First-principles data

monoclinic AgPtTi [P2/m] by PET-OMat-S (machine-learned potential) (remark: doubtful: the cell and its end members may not have kept one structure) -> Pt2Ag–Ti2Ag mixing energy (Cmmm endmembers as reference) -356.7 meV atom⁻¹